DFT results

compound  symmetry  functional  result  observed
L21 Ni2HfAl  -  r2SCAN  mass density 9.72 g/cm³; signed distance to the hull of all other phases (positive above) -20 meV per atom; cohesive energy 5.45 eV atom⁻¹; N(EF) 0.67 per eV per atom  -
Bi2FeAlO6  #12  PBEsol  mass density 7.59 g/cm³  -
Li2MoO4  #63  PBE  mass density 3.37 g/cm³; signed distance to the hull of all other phases (positive above) 75 meV per atom; cohesive energy 5.28 eV atom⁻¹  Li2MoO4 (R-3): density = 3.03 g/cm³ (single crystal)
Pb2Tm2Te3S2  #166  r2SCAN  mass density 7.49 g/cm³; signed distance to the hull of all other phases (positive above) 40 meV per atom  -
Cr3O2F4  P42/mnm  PBE  mass density 4.32 g/cm³; signed distance to the hull of all other phases (positive above) 130 meV per atom; cohesive energy 4.75 eV atom⁻¹; N(EF) 0.44 per eV per atom  -
LaNi3B2  #191  r2SCAN  mass density 7.94 g/cm³; signed distance to the hull of all other phases (positive above) 157 meV per atom; cohesive energy 5.36 eV atom⁻¹; N(EF) 0.79 per eV per atom  -
PtBi2  #194  r2SCAN  mass density 11.13 g/cm³; cohesive energy 3.62 eV atom⁻¹; N(EF) 0.51 per eV per atom  PtBi2 (pyrite, Pa-3): density = 13.526 g/cm³ (298 K)
Ni2TeO6  #149  r2SCAN  mass density 6.20 g/cm³; signed distance to the hull of all other phases (positive above) 17 meV per atom; cohesive energy 4.21 eV atom⁻¹  -
ScFe3Co2  #191  PBE  mass density 6.81 g/cm³; cohesive energy 4.91 eV atom⁻¹; N(EF) 1.11 per eV per atom  -
Sr3Al2Ge2  Immm  r2SCAN  mass density 3.87 g/cm³; signed distance to the hull of all other phases (positive above) -55 meV per atom; cohesive energy 3.51 eV atom⁻¹; N(EF) 0.27 per eV per atom  -
Dy6O8(O2)  #12  r2SCAN  mass density 8.90 g/cm³; signed distance to the hull of all other phases (positive above) 54 meV per atom  -
SmPd2Sb2  #129  r2SCAN  mass density 9.02 g/cm³; signed distance to the hull of all other phases (positive above) 88 meV per atom; N(EF) 0.40 per eV per atom  -
GdTl3  Pm-3m  r2SCAN  mass density 11.94 g/cm³; signed distance to the hull of all other phases (positive above) -24 meV per atom; cohesive energy 2.87 eV atom⁻¹; N(EF) 0.52 per eV per atom  -
Fr2IBr5  Fmmm  r²SCAN+rVV10  mass density 4.87 g/cm³; signed distance to the hull of all other phases (positive above) 30 meV per atom  -
NaCaCd3Tl  #186  r2SCAN  mass density 6.58 g/cm³; cohesive energy 1.65 eV atom⁻¹; N(EF) 0.33 per eV per atom  -
rocksalt HfC  #225  r2SCAN  mass density 12.66 g/cm³; cohesive energy 8.07 eV atom⁻¹; N(EF) 0.115 per eV per atom  density = 12.7 g/cm³ (face-centred cubic, theoretical density), cohesive energy = 8.225 eV per atom (NaCl type)